DFT results

At the r²SCAN level, the recoil ejection of MoBr from the surface of clean Mo(110) + 1.2 Br/nm² (kick along the outward normal to the group MoBr as a whole with ligands that it shared with its neighbours, which has 10 Mo-Mo and 2 Br-Mo bonds to the surface and whose Mo lies 2.09 Å below the highest atom, 0.84 nm² cell at 0 K) shows a pre-kick average length of its Mo-Mo surface bonds of 2.88 Å, a ⟨d(Br-Mo)⟩ to the surface before the kick of 2.72 Å, a Mo-Br bond length within the group before the kick of 2.66 Å, a total Bader charge of the group before recoil of -0.43 e, a pre-kick Bader charge of the kicked Mo of 0.10 e and a mean Bader charge on the bonded Mo neighbors before the kick of 0.02 e.